Computed values

Ti3GaAl2, (001) film, about 14 Å thick ({101} on the underlying tetragonal axes) by rSCAN -> electron work function 4.54 eV
ordered Hf₀.₅Ti₀.₅Te₂ (P3̄m1), Bi incorporated on the Hf sublattice, 1/4 substitution by PBE+D3(BJ) -> electronic DOS in a window of about ±0.4 eV centered on the Fermi energy 0.463 states/eV per atom
ZrTi₂N₃ (P3̄m1), (101̄0) surface, t_film = 8.0 Å by rev-vdW-DF2 (remark: doubtful: it includes the strain energy of another functional's geometry) -> E_surf 2.96 J/m^2
Cs₃CoF₆ (Fm3̄m), (110) surface, t_film = 6.8 Å by DFT-PBE (remark: not the ground state) -> total magnetic moment per atom 0.40 Bohr magnetons per atom